First-principles data

amorphous InZnO_x (In/Zn = 5/1), O atom (bonded to 4 In; to 3 In without the defect; 2.20 Å from the defect) at an O vacancy with one H 4.1 Å away (charge +1; as H on metal; the missing O was bonded to 4 In; the metals nearest to the vacant site are In at 2.2 Å, In at 2.3 Å, In at 2.5 Å, In at 2.7 Å and Zn at 2.9 Å) by r2SCAN (remark: such values missed their lab check; a learned potential made the glass; the sign means little, as η is near 1) -> quadrupole coupling C_Q of ¹⁷O -0.66 MHz, field-gradient asymmetry η 0.94
amorphous InGaO_x (In/Ga = 2/1), O atom (neighbours In at 2.12 Å (which has 6 O), In at 2.15 Å (3 O), In at 2.19 Å (6 O); 3.67 Å from the defect) at an O vacancy (charge 0; the missing O was bonded to 4 In; nearest metals In at 1.8 Å, In at 2.1 Å, In at 2.3 Å, In at 2.7 Å and Ga at 3.7 Å) by LAK on r2SCAN geometries (remark: such values missed their lab check; a learned potential made the glass; the sign means little, as η is near 1) -> quadrupole coupling C_Q of ¹⁷O -3.09 MHz, field-gradient asymmetry η 0.91
amorphous 1:2:1 indium-gallium-zinc oxide, O atom (bonded to 2 In and 1 Ga at 1.83 to 2.16 Å), no defects, quench #7 by r2SCAN with semicore states (remark: such values missed their lab check; a learned potential made the glass) -> quadrupole coupling C_Q of ¹⁷O 5.55 MHz
am-Ga2O3, O atom (bonded to 4 Ga at 1.95 to 2.10 Å), no defects, quench #7 by r2SCAN with semicore states (remark: such values missed their lab check; a learned potential made the glass) -> quadrupole coupling C_Q of ¹⁷O 1.58 MHz
amorphous InGaO_x (In/Ga = 1/5), O atom (bonded to 1 In and 3 Ga; 2.73 Å from the defect) at an O vacancy holding two H (charge +2; as one H on metal and a hydroxyl; the missing O was bonded to 3 Ga; nearest metals Ga at 1.9 Å, Ga at 2.2 Å, Ga at 2.3 Å, In at 3.5 Å and Ga at 3.7 Å) by HSE06 on r2SCAN geometries (remark: such values missed their lab check; a learned potential made the glass) -> quadrupole coupling C_Q of ¹⁷O 4.47 MHz
amorphous In-Ga-Zn oxide (In:Ga:Zn = 1:4:1), O atom (bonded to 1 In and 3 Ga at 1.88 to 2.45 Å), defect-free, quenched sample 7 by r2SCAN with semicore states (remark: such values missed their lab check; a learned potential made the glass) -> quadrupole coupling C_Q of ¹⁷O -3.33 MHz
amorphous 2:1:3 indium-gallium-zinc oxide, O atom (bonded to 1 In and 3 Zn; 3.22 Å from the defect) at an O vacancy (charge 0; the missing O was bonded to 2 In, 1 Ga and 1 Zn; nearest metals In at 1.7 Å, Zn at 1.9 Å, Ga at 2.1 Å, In at 2.7 Å and Zn at 3.7 Å) by HSE06 on r2SCAN geometries (remark: such values missed their lab check; a learned potential made the glass) -> quadrupole coupling C_Q of ¹⁷O 2.40 MHz
amorphous InZnO_x (In/Zn = 1/2), O atom (bonded to 2 In and 2 Zn; 3.26 Å from the defect) at an O vacancy (charge 0; the missing O was bonded to 5 Zn; nearest metals Zn at 1.7 Å, Zn at 1.8 Å, Zn at 2.0 Å, Zn at 2.1 Å and Zn at 2.5 Å) by HSE06 on r2SCAN geometries (remark: such values missed their lab check; a learned potential made the glass; it may ionize in a larger cell) -> quadrupole coupling C_Q of ¹⁷O -2.24 MHz
amorphous In-Ga-Zn oxide (In:Ga:Zn = 5:1:6), O atom (bonded to 2 In, 1 Ga and 1 Zn; 3.08 Å from the defect) at an O vacancy holding one H (charge -1; as H on metal; the missing O was bonded to 3 In and 1 Ga; nearest metals In at 2.2 Å, In at 2.6 Å, Ga at 2.7 Å, In at 2.8 Å and In at 3.3 Å) by r2SCAN (remark: such values missed their lab check; a learned potential made the glass; it may ionize in a larger cell; metals trap two of the electrons, and in HSE06 such forms are almost never as stable as charge +1) -> quadrupole coupling C_Q of ¹⁷O 1.81 MHz, field-gradient asymmetry η 0.81
amorphous 2:1:2 indium-gallium-zinc oxide, O atom (bonded to 1 Ga and 2 Zn; 3.02 Å from the defect) at an O vacancy (charge 0; the missing O was bonded to 1 In and 3 Zn; nearest metals Zn at 1.5 Å, In at 1.9 Å, Zn at 2.3 Å, Zn at 2.5 Å and Zn at 3.7 Å) by r2SCAN (remark: such values missed their lab check; a learned potential made the glass) -> quadrupole coupling C_Q of ¹⁷O 5.03 MHz, field-gradient asymmetry η 0.18
amorphous Ga-Zn oxide (Ga:Zn = 5:1), O atom (bonded to 3 Ga; 2.77 Å from the defect) at an O vacancy (charge 0; the missing O was bonded to 3 Ga; nearest metals Ga at 1.5 Å, Ga at 1.5 Å, Ga at 2.4 Å, Ga at 2.9 Å and Ga at 3.3 Å) by r2SCAN (remark: such values missed their lab check; a learned potential made the glass) -> quadrupole coupling C_Q of ¹⁷O 6.05 MHz, field-gradient asymmetry η 0.48
amorphous 1:3:2 indium-gallium-zinc oxide, O atom (bonded to 1 In and 2 Ga at 1.89 to 2.10 Å), no defects, quench #8 by r2SCAN with semicore states (remark: such values missed their lab check; a learned potential made the glass) -> quadrupole coupling C_Q of ¹⁷O 2.89 MHz
amorphous GaZnO_x (Ga/Zn = 1/5), O atom (bonded to 4 Zn; 2.71 Å from the defect) at interstitial H (charge -1; as H on metal; nearest metals Zn at 1.6 Å, Zn at 1.8 Å, Zn at 3.1 Å, Zn at 3.2 Å and Ga at 3.3 Å) by r2SCAN (remark: such values missed their lab check; a learned potential made the glass; usually not the lowest form at this charge) -> quadrupole coupling C_Q of ¹⁷O -1.92 MHz, field-gradient asymmetry η 0.64
amorphous GaZnO_x (Ga/Zn = 2/1), O atom (bonded to 1 Ga and 2 Zn; 2.53 Å from the defect) at an O vacancy (charge 0; the missing O was bonded to 2 Ga and 1 Zn; nearest metals Ga at 1.4 Å, Ga at 1.7 Å, Zn at 2.3 Å, Ga at 3.1 Å and Ga at 3.1 Å) by r2SCAN (remark: such values missed their lab check; a learned potential made the glass) -> quadrupole coupling C_Q of ¹⁷O 3.83 MHz, field-gradient asymmetry η 0.78
amorphous In-Ga oxide (In:Ga = 1:1), O atom (bonded to 4 In; 2.52 Å from the defect) at an O vacancy holding one H (charge -1; as H on metal; the missing O was bonded to 4 In; nearest metals In at 2.0 Å, In at 2.1 Å, In at 2.3 Å, In at 2.4 Å and In at 3.8 Å) by r2SCAN (remark: such values missed their lab check; a learned potential made the glass; it may ionize in a larger cell; metals trap two of the electrons, and in HSE06 such forms are almost never as stable as charge +1) -> quadrupole coupling C_Q of ¹⁷O -3.21 MHz, field-gradient asymmetry η 0.41
amorphous 3:1:1 indium-gallium-zinc oxide, O atom (bonded to 3 In and 1 Ga; 3.47 Å from the defect) at an O vacancy with one H 2.2 Å away (charge -1; as H on metal; the missing O was bonded to 4 In; the metals nearest to the vacant site are In at 1.8 Å, In at 2.0 Å, In at 2.4 Å, In at 2.6 Å and In at 3.7 Å) by HSE06 on r2SCAN geometries (remark: such values missed their lab check; a learned potential made the glass; it may ionize in a larger cell; metals trap two of the electrons, and in HSE06 such forms are almost never as stable as charge +1) -> quadrupole coupling C_Q of ¹⁷O -2.16 MHz
amorphous 10:1:1 indium-gallium-zinc oxide, O atom (bonded to 3 In at 2.04 to 2.11 Å), no defects, quench #6 by LAK on r2SCAN geometries (remark: such values missed their lab check; a learned potential made the glass) -> quadrupole coupling C_Q of ¹⁷O 5.16 MHz
amorphous In-Zn oxide (In:Zn = 1:1), O atom (bonded to 3 In and 1 Zn; 2.58 Å from the defect) at an O vacancy (charge +2; the missing O was bonded to 2 In and 2 Zn; nearest metals Zn at 2.1 Å, In at 2.3 Å, Zn at 2.5 Å, In at 3.0 Å and In at 3.6 Å) by r2SCAN (remark: such values missed their lab check; a learned potential made the glass; includes a lasting rearrangement of the glass) -> quadrupole coupling C_Q of ¹⁷O 1.37 MHz, field-gradient asymmetry η 0.85
amorphous 1:1:2 indium-gallium-zinc oxide, O atom (bonded to 1 Ga and 2 Zn; 2.07 Å from the defect) at interstitial H (charge +1; as a hydroxyl; nearest metals Ga at 2.4 Å, Zn at 2.5 Å, Ga at 2.7 Å, Zn at 2.8 Å and In at 2.9 Å) by HSE06 on r2SCAN geometries (remark: such values missed their lab check; a learned potential made the glass) -> quadrupole coupling C_Q of ¹⁷O 3.73 MHz
amorphous InGaO_x (In/Ga = 3/1), O atom (bonded to 3 In and 1 Ga; 2.91 Å from the defect) at an O vacancy holding one H (charge +1; as H on metal; the missing O was bonded to 2 In and 2 Ga; nearest metals Ga at 1.9 Å, In at 2.3 Å, Ga at 2.4 Å, In at 2.5 Å and Ga at 3.4 Å) by LAK on r2SCAN geometries (remark: such values missed their lab check; a learned potential made the glass; the structure isn't a minimum in HSE06; includes a lasting rearrangement of the glass; the sign means little, as η is near 1) -> quadrupole coupling C_Q of ¹⁷O -2.74 MHz
amorphous 5:1:3 indium-gallium-zinc oxide, O atom (bonded to 2 In and 1 Zn; 3.05 Å from the defect) at an O vacancy with one H 3.0 Å away (charge -1; as H on metal; the missing O was bonded to 1 Ga and 2 Zn; the metals nearest to the vacant site are Ga at 1.6 Å, Zn at 1.7 Å, Zn at 2.0 Å, Zn at 3.0 Å and Zn at 3.2 Å) by r2SCAN (remark: such values missed their lab check; a learned potential made the glass; it may ionize in a larger cell; metals trap two of the electrons, and in HSE06 such forms are almost never as stable as charge +1) -> quadrupole coupling C_Q of ¹⁷O 5.71 MHz, field-gradient asymmetry η 0.41
amorphous In-Ga-Zn oxide (In:Ga:Zn = 3:2:1), O atom (bonded to 2 In and 1 Ga; 2.80 Å from the defect) at interstitial H (charge +1; as a hydroxyl; nearest metals In at 2.6 Å, In at 2.6 Å, Ga at 2.6 Å, Ga at 2.7 Å and In at 3.0 Å) by HSE06 on r2SCAN geometries (remark: such values missed their lab check; a learned potential made the glass) -> quadrupole coupling C_Q of ¹⁷O 5.52 MHz
amorphous GaZnO_x (Ga/Zn = 1/1), O atom (bonded to 1 Ga and 3 Zn; 2.77 Å from the defect) at interstitial H (charge +1; as a hydroxyl; nearest metals Zn at 2.3 Å, Ga at 2.3 Å, Zn at 2.4 Å, Ga at 2.6 Å and Ga at 2.6 Å) by HSE06 on r2SCAN geometries (remark: such values missed their lab check; a learned potential made the glass) -> quadrupole coupling C_Q of ¹⁷O -3.42 MHz
amorphous InZnO_x (In/Zn = 2/1), O atom (neighbours In at 2.14 Å (which has 5 O), In at 2.19 Å (5 O), In at 2.31 Å (4 O), In at 2.54 Å (6 O); 2.1 Å from the defect) at an O vacancy (charge 0; the missing O was bonded to 3 In; nearest metals In at 1.9 Å, In at 2.0 Å, In at 2.5 Å, Zn at 3.0 Å and Zn at 3.1 Å) by LAK on r2SCAN geometries (remark: such values missed their lab check; a learned potential made the glass) -> quadrupole coupling C_Q of ¹⁷O 2.91 MHz, field-gradient asymmetry η 0.37